Calculated properties

* Cs₂IrOCl₅ [Cmcm], (0 0 1)-oriented surface, film thickness 4.3 Å: r2SCAN meta-GGA surface energy σ 0.12 J/m^2